DFT results

C15b Laves phase MgSnCu$_4$ by DFT-PBEsol => λ$_e$-ph 0.143, electron mean free path at 300 K 25.10 nm
Al$_2$NP [P3m1, #156] by HSEsol (remark: doubtful: the gap is so narrow that the bands may be inverted) => electron band mass 0.22 m₀
ZnMoN$_2$ [P6$_3$/mmc, #194] by DFT-r2SCAN => electron band mass 0.53 m₀
SrMg$_2$Sn$_2$ [I4/mmm, #139], +1.2% uniaxial deformation along [110] by vdW-DF-cx => calculated energy gap 0.00 eV
Zn$_4$TaNbN$_6$ [C2, #5] by r2SCAN+rVV10 => hole conductivity effective mass (directional harmonic mean) 0.733 m₀
Ta4N2PAs [P-6m2] by DFT-r2SCAN => calculated energy gap 0.00 eV
Li$_2$LaBiSe$_4$ [P2/m, #10] by DFT-r2SCAN => hole conductivity effective mass (directional harmonic mean) 0.363 m₀
MoCuAl4 [R-3m] by PET-MAD-S 1.6 (machine-learned potential) => lowest zone-center optical phonon frequency (negative if imaginary) 144.9 1/cm